With LDA (VWN), we obtain for Sc5IrIn4 (P4/mmm) ((001) plane strained biaxially by -1%) a density of states within about 0.2 eV of the Fermi level of 0.905 states/eV per atom. With rVV10, we obtain for C17H10N5O8Se4 (P-1) a shear modulus (Hill average) of 5.57 GPa, a Young's modulus (Hill average) of 14.96 GPa and a Poisson's ratio (Hill average) of 0.342.